Q: What does ωB97X-D3(BJ) give for the transition state of the gas-phase reaction Ru(acac)2(CO) + SiH3OH → RuH(OSiH3)(acac)2(CO) (singlet path; second reactant: a molecular model of a lone silanol, in its smallest model; surface modeled: silica; acac: acetylacetonate)?
A: The H-O distance (breaking bond) is 2.67 Å, the Mayer bond order of the breaking H–O bond is 0.00, the incipient Ru–H bond distance is 1.62 Å, the Mayer bond order of the forming Ru-H bond is 0.57, the incipient Ru–O bond distance is 2.00 Å and the Mayer bond order of the forming Ru-O bond is 0.74.

Q: What does ωB97X-D3(BJ) give for the transition state of the gas-phase protolysis Ir(acac)3 + CH3OH → Ir(CH3O)(acac)2 + Hacac (singlet path; Hacac: acetylacetone (enol), acac: acetylacetonate)?
A: The incipient H–O bond distance is 0.98 Å and the Mayer bond order of the forming H-O bond is 0.90.